otherwise H-covered Si(001)-2×1 with rebonded SB steps, reaction Si2H6(g) → Si2H5* + H* (dissociative adsorption; Si2H5 goes to the Ge atom and H to the Si atom) at two neighbouring rebonded atoms at a step's foot (bare Si and bare Ge), 4.73 nm² cell by HSE06-D3(BJ)//r2SCAN+rVV10 (remark: r2SCAN+rVV10 missed its lab check on barriers) => activation energy from the adsorbed state 0.14 eV, E_TS relative to separated reactants -0.59 eV, E_a,rev 2.05 eV, overall barrier height, largest energy difference between any state and a later, higher one 0.14 eV
gas-phase reaction [WMe5]2 → 2 WMe5 by r2SCAN-D4//PBE0-D3(BJ) (remark: not checked against measurements) => ΔH_298K of dissociation 13.3 kJ mol⁻¹
the gas-phase reaction Ge(iPr)4 → Ge(iPr)3 + iPr by a collision-limit estimate on r2SCAN-D4//PBE0-D3(BJ) (remark: not checked against measurements) => log10(k∞,max/s⁻¹) at 200 °C -7.4, log10(k∞,max/s⁻¹) at 300 °C -2.4, log10(k∞,max/s⁻¹) at 400 °C 1.1
hydrogenated amorphous silicon carbon nitride (SiCN:H) with 21 at.% H (model composition Si46N32C26H28), one CO2 molecule, at the bottleneck of one simulation cell, in a ring of 10 Si, 6 C and 4 N atoms, centered 1.66 Å from the nearest atom of the unperturbed glass, shortest contact O–H 2.18 Å by rev-vdW-DF2 on r2SCAN+rVV10 geometries (remark: not checked against measurements; the glass is a bond-switching model; for the intact gas, which may also react with the glass) => energy barrier for permeation from the gas phase to the highest saddle point on the most favourable path through the glass 0.53 eV, energy barrier for diffusion along the easiest path through the glass (highest point minus lowest-energy site) 0.88 eV
bare W(110) versus amorphous SiO2 with 4.1 OH per nm², initial uptake of tricarbonyl(trimethylenemethane)ruthenium after the inhibitor acetic acid (100 Pa; a full layer wherever it stays), precursor at 10 Pa by transition-state theory on rev-vdW-DF2//r2SCAN+rVV10 (no better than guessing on published processes) (remark: this method missed its lab check on sticking probabilities; first steps on ideal surfaces, not a film's selectivity; one patch of a glass that a learned potential made; the limits are for a further step that takes 1 s or no time; the reference surface relaxed to a lower form; the slab has a lower form; this approach missed its lab check on selectivity; uptake on SiO2 may be too high; uptake on W(110) is rough) => lower bound on the base-10 logarithm of the uptake rate on W(110) relative to SiO2 at 150 °C -2.7, upper limit of log10(R_W(110)/R_SiO2) for uptake at 150 °C -1.4
amorphous InGaZnO4 of low density (5.53 g/cm³), O atom (bonded to 2 Ga and 1 Zn at 1.86 to 2.00 Å), defect-free, quenched sample 2 by LAK on r2SCAN geometries (remark: such values missed their lab check; a learned potential made the glass) => electric quadrupole coupling constant C_Q of the O-17 nucleus 4.09 MHz
SiMe4 adsorbed on α-cristobalite SiO2(101) with 2.4 OSiMe3 and 2.4 OH per nm², molecular adsorbate, areal density 0.61 nm⁻² by HSE06-D3//r2SCAN+rVV10 (remark: not checked against measurements; distant slab atoms move, so it may depend on the cell's size; one of several forms of this termination) => energy of adsorption, negative when adsorption is favorable -0.41 eV
amorphous Al2O3 on amorphous InGaZn4O7, Zn atom (bonded to 4 O at 1.96 to 2.09 Å; 6.6 Å into the amorphous InGaZn4O7 from the interface) in a stack by HSE06 ΔSCF (remark: atoms' shifts narrowly missed their lab check; one small model of the interface) => ΔE_B(Zn 2p) referenced to the average line position inside the a-InGaZn4O7 layer -0.05 eV
the gas-phase dissociative electron attachment e⁻ + Si(SiH3)3 → Si(SiH3)2 + SiH3⁻ by CCSD(T)//ωB97X-D3(BJ) (remark: not checked against measurements) => thermochemical onset at 0 K 1.26 eV
Si (elemental silicon), substitutional tellurium impurity, Δμ_i = 0 for all elements, relative to the elemental phases by HSE06 (remark: not checked against measurements) => formation energy (E_F = E_g/2) 1.73 eV, defect charge state q (E_F at midgap) 2 e, defect formation energy at the valence band maximum (q = +2) 0.59 eV, defect formation energy at the valence band maximum (q = +1) 1.26 eV, defect formation energy at the valence band maximum (q = 0) 2.21 eV
one Al atom on a freestanding ML h-BN membrane with a double-vacancy (DV) defect by HSE06+rVV10 on r2SCAN+rVV10 geometries (remark: the same calculation in r2SCAN+rVV10 missed its lab check) => binding strength at the deepest site, measured from the isolated atom (positive if bound) 8.43 eV, most favourable site energy, adatom on the perfect sheet taken as zero -8.11 eV
amorphous gallium zinc oxide with an atomic Ga:Zn ratio of 1:1, O atom (bonded to 3 Ga at 1.84 to 1.96 Å), defect-free, melt-quenched sample 2 by r2SCAN (remark: such values missed their lab check; a learned potential made the glass) => electric quadrupole coupling constant C_Q of the O-17 nucleus 3.88 MHz, EFG asymmetry parameter η 0.58
TaC (tantalum monocarbide) (Fm-3m), manganese substitutional on tantalum by PBEsol on r2SCAN geometries => local magnetic moment on Mn 2.41 Bohr magnetons
pre-reaction complex of the gas-phase protolysis In(CH3)3 + CH3OH → In(CH3O)(CH3)2 + CH4, calculated as a singlet by r2SCAN-D4//ωB97X-D3(BJ) (remark: not checked against measurements) => relative enthalpy ΔH at 298 K (isolated reactants taken as zero) -46.9 kJ mol⁻¹
gaseous Sr(allyl)⁻, singlet, anion of: (allyl)strontium by ωB97X-D3(BJ) => Hirshfeld charge on Sr -0.40 e, sum of Hirshfeld atomic charges over the allyl ligand -0.60 e
fluorine interstitial (F_i) in amorphous In-Zn oxide with In:Zn = 2:1, site where it relaxes to a fluoride ion in charge state -1, F coordinated to two In atoms at 2.15 and 2.29 Å, E_F at the CBM, relative to ½F2 by DD-PBE0 (remark: a learned potential made the glass; not checked against measurements; one site in one model) => formation energy in charge state -1 -3.50 eV
amorphous In-Ga-Zn oxide (In:Ga:Zn = 3:2:1), O atom (bonded to 1 In and 2 Ga; 3.32 Å from the defect) at an O vacancy (charge 0; the missing O was bonded to 3 In and 1 Ga; nearest metals In at 1.4 Å, Ga at 2.1 Å, In at 2.3 Å, In at 2.6 Å and Zn at 3.3 Å) by r2SCAN (remark: not checked against measurements; a learned potential made the glass; it may ionize in a larger cell; with the core hole its sign may differ) => O 1s binding energy shift without final-state effects, relative to the O average in the defect-free film 0.31 eV, change in the atom's initial-state O 1s binding energy on introducing the defect -0.09 eV
gas-phase ligand exchange Ir(hfac)(CO)2 + AlH3 → IrH(CO)2 + AlH2(hfac), hfac: hexafluoroacetylacetonate by transition-state theory with Eckart tunneling on PBE0-D3(BJ)//ωB97X-D3(BJ) (remark: not checked against measurements; overstated, as the saddle lies below the reactants; the pair may be trapped as a complex) => log10 of the high-pressure-limit rate constant (cm³ molecule⁻¹ s⁻¹) at 100 °C -10.5, log10 of the high-pressure-limit rate constant (cm³ molecule⁻¹ s⁻¹) at 200 °C -11.1, log10 of the high-pressure-limit rate constant (cm³ molecule⁻¹ s⁻¹) at 300 °C -11.4, log10 of the high-pressure-limit rate constant (cm³ molecule⁻¹ s⁻¹) at 400 °C -11.7
C (carbon) (Fd-3m), [100] tensile test under a steady hydrostatic tensile preload of 2 GPa, otherwise free to deform, stress and strain zeroed after preloading by r2SCAN => deformation enthalpy at 30% elongation 1317.8 meV per atom, deformation enthalpy at 32.5% elongation 1504.8 meV per atom, deformation enthalpy at 35% elongation 1696.8 meV per atom, deformation enthalpy at 37.5% elongation 1892.3 meV per atom, deformation enthalpy at 40% elongation 2089.3 meV per atom, deformation enthalpy at 42.5% elongation 2285.4 meV per atom
reaction H2* → 2 H* on Si-terminated tetragonal MoSi2(112) precovered with 16.9 Si per nm², 1.24 nm² of surface per periodic cell by rev-vdW-DF2 (remark: this method missed its lab check on clean surfaces' barriers; the surface itself rearranges; the layer rearranges into a lower form than its reference; the layer has a lower arrangement that the search missed; counts from the reactant's rearranged layer) => activation barrier relative to the adsorbed reactant 0.76 eV, reverse barrier referenced to the products adsorbed separately 2.08 eV
the gas-phase ion-pair formation e⁻ + MgH(NHMe) → MgH⁻ + NHMe⁺ (rearranged) + e⁻ by ωB97M-V//ωB97X-D3(BJ) (remark: not checked against measurements) => thermochemical onset at 0 K 8.35 eV
the gas-phase abstraction Al(CH3)2Cl + CH3 → Al(CH2)(CH3)Cl + CH4 by transition-state theory with Eckart tunneling on r2SCAN-D4//ωB97X-D3(BJ) => log10 of the high-pressure-limit rate constant (cm³ molecule⁻¹ s⁻¹) at 100 °C -16.7, log10 of the high-pressure-limit rate constant (cm³ molecule⁻¹ s⁻¹) at 200 °C -16.0, log10 of the high-pressure-limit rate constant (cm³ molecule⁻¹ s⁻¹) at 300 °C -15.4, log10 of the high-pressure-limit rate constant (cm³ molecule⁻¹ s⁻¹) at 400 °C -15.0
cerium-doped HfO2 in the polar Pca2_1 phase, Ce on 6.25% of cation sites, coherently strained (001) film, +1% biaxial, disorder represented by one Hf30Ce2O64 quasirandom cell, single ferroelectric domain, 1-axis long, 3-axis parallel to the fluorite-referenced polarization by PBEsol (remark: not checked against measurements) => piezoelectric charge constant d33,f of a clamped film, perpendicular to the film plane -4.74 pm/V
CuAl2 (copper dialuminide) (I4/mcm), freestanding (101) thin film (t = 0.37 nm), 6-atomic-layer slab, Al-terminated on both sides, unrelaxed spacing of 0.34 Å to the subsurface Cu layer by PBEsol on rescaled r2SCAN geometries (remark: not checked against measurements) => energy per atom relative to the bulk crystal at 0 K 0.649 eV atom⁻¹, excess energy per unit nominal surface area at 0 K 1.35 J/m^2
TaN (P-6m2), free-standing 0.43 nm diameter [2-1-10] nanowire, 4 atoms per repeat, as Ta2N2, 300 K, current along the wire by r2SCAN (remark: not checked against measurements; magnetic here, unlike the bulk, perhaps spuriously) => ballistic Landauer conductance 1.50 G₀, ballistic conductance per unit area 0.791 ×10¹⁵ S/m², ballistic G/A as a fraction of the bulk value 22.1, relative conductivity σ/σ_bulk (constant-τ approximation, same τ for both) 34.0, fraction of the ballistic conductance carried by the more conductive spin channel 100 %
bare tungsten(110), reaction HfCp(OMe)3 → C8H13HfO3* + H* (by C-H scission; HfCp(OMe)3 = (cyclopentadienyl)trimethoxohafnium) at a full inhibitor layer of acetic acid (bound by AcOH → C2H3O2* + ½ H2; 7.4 per nm²), less one molecule per cell,, cell footprint 1.48 nm² by rev-vdW-DF2//r2SCAN+rVV10 (remark: not checked against measurements; other bonds change too) => reaction energy before product desorption, relative to the separated reactants -0.18 eV
Ca-doped m-Hf0.5Zr0.5O2 (P21/c), 6.25 cat% Ca, with 3.12% compensating O vacancies, Hf15Zr15Ca2O62 SQS supercell, one configuration, matched to the polar phase's (111) plane at +2% biaxial strain, own lowest-energy orientation by LDA (remark: not checked against measurements) => direction-averaged clamped-strain static permittivity 18.9, static permittivity normal to the film at fixed strain, with its long axis at about 55° to the film's normal, its twofold axis at about 55° to the film's normal and the normal within its obtuse angle 19.6, mean optical dielectric constant 5.15, lowest principal static dielectric constant at constant strain 16.4, intermediate principal static κ at fixed strain 19.8, largest principal static dielectric constant at fixed strain 20.6
gas-phase ion-pair formation e⁻ + RhCp(CO)(OH2) → Rh(CO)(OH2)⁺ + Cp⁻ + e⁻ by ωB97M-V//ωB97X-D3(BJ) (remark: not checked against measurements; a ground state's spin is unsure) => thermochemical onset at 0 K 7.93 eV
an adatom of K on free-standing monolayer h-BN by HSE06 (remark: lacks dispersion, which matters here; such sites, shapes and spins missed their lab check) => minimum K–N distance for defect charge 0 4.62 Å, Bader charge of the K atom in charge state 0 0.07 e
an O vacancy near the interface of amorphous HfO2 on amorphous Al2O3, 0.9 Å into the amorphous HfO2 from interface 1, total charge 0, reaction: among the atoms of the O vacancy + H2, a step that breaks Hf-H, Hf-H and Al-H and forms Hf-H, Hf-H and Al-H by HSE06 + transition-state theory with a kT/h prefactor (remark: one path at one site in one model; a more direct path may be much lower; not checked against measurements) => log10 of the forward rate constant (s⁻¹) from the ZPE-corrected barrier at 125 °C -9.3, log10 of the forward rate constant (s⁻¹) from the ZPE-corrected barrier at 400 °C 0.0, base-10 logarithm of the reverse rate constant (s⁻¹) including zero-point energy at 125 °C -9.3, base-10 logarithm of the reverse rate constant (s⁻¹) including zero-point energy at 400 °C 0.0
third intermediate in the aqueous cleavage of the Ta-O bond of TaO(OH)2-OTaO(OH)2 (a cluster model of Ta2O5) by HO2⁻ (keeping its O-O bond), 3 further explicit waters, etchant at 1 mol/L, a path on which the metal first binds the new group; at this point: with the bond whole and a new group other than water on the metal by B3LYP-D4/C-PCM => Ta–O(leaving group) distance 2.214 Å
amorphous In3GaZn2O8 capped with amorphous HfO2, Zn atom (bonded to 3 O at 1.84 to 2.07 Å and 1 N at 1.92 Å; bonded to the added N; 1.9 Å into the amorphous In3GaZn2O8 from the interface) at N on O's site with added H (charge +3; spin moment 1 μB; 1.8 Å into the amorphous In3GaZn2O8 from the interface) in a stack by HSE06 ΔSCF (remark: atoms' shifts narrowly missed their lab check; one small model of the interface; the mean of any spin-split line; includes a wider rearrangement of the stack; atoms move off their sites; a lower structure may be missing) => zinc 2p binding energy minus its average over the interior of the amorphous In3GaZn2O8 lacking the defect 0.23 eV